kolbeckite (ScPO4·2H2O) was studied in r²SCAN (remark: without LO-TO splitting), where its highest-frequency Γ mode without LO–TO splitting equals 3552 cm^-1.